Computed values

clean m-HfO2(-111), surface Hf atom (bonded to 6 O, and to N of the adsorbate; 1.1 Å below the adsorbate-free surface's top heavy atom) beside intact adsorbed NF3, coverage 0.76 per nm² by r2SCAN ΔSCF on r2SCAN+rVV10 geometries (remark: its lab check passed, but had no case like this; its calibration, in a metal, may not carry over; at best metastable, as a reacted form is lower; less sure for a transition metal in a compound) → Hf 4f7/2 binding energy (referenced to the vacuum level of the adsorbate-free surface, calibrated to one measured line) 21.83 eV
amorphous Ga-Zn-O with Ga:Zn = 5:1, O atom (bonded to 3 Ga; 3.58 Å from the defect) at interstitial H (charge +1; as a hydroxyl; nearest metals Ga at 2.5 Å, Ga at 2.6 Å, Ga at 3.1 Å, Ga at 3.4 Å and Ga at 3.5 Å) by LAK on r2SCAN geometries (remark: such values missed their lab check; a learned potential made the glass) → ¹⁷O quadrupolar coupling constant C_Q 3.32 MHz
loss of F from Al(CH3CH(CH2)CH3)F* to form Al(CH3CH(CH2)CH3)* and F* on the mixed Al/Ru termination of RuAl(110) by r2SCAN+rVV10//rev-vdW-DF2 (remark: this method puts whole depositions too far uphill; the slab's lower magnetic state isn't used) → reaction energy with each species adsorbed separately 0.71 eV
amorphous In-Zn oxide (In:Zn = 1:5), O atom (bonded to 1 In and 2 Zn; 2.75 Å from the defect) at an O vacancy holding one H (charge +1; as H on metal; the missing O was bonded to 2 In and 2 Zn; nearest metals Zn at 2.0 Å, In at 2.2 Å, Zn at 2.3 Å, In at 2.4 Å and In at 2.8 Å) by r²SCAN (remark: not checked against measurements; a learned potential made the glass; without the cell's charged background, about 0.2 eV higher per unit of positive charge; with the core hole its sign may differ) → initial-state O 1s core-level shift (CLS) from the mean O binding energy in the defect-free film -0.36 eV, ΔE_B(O 1s, initial state) with respect to the same site in the defect-free cell 0.07 eV